First-principles data

1. Ag2CuVTe4 (P-42m, no. 111): DSH calculated maximum gap around the Fermi energy 1.326 eV, calculated energy gap between occupied and unoccupied states 1.326 eV
2. SrTe2 (Pnma, no. 62), neutral Sr-site vacancy, supercell size: 24 atoms: DD-RSH-CAM calculated maximum gap around the Fermi energy 0.862 eV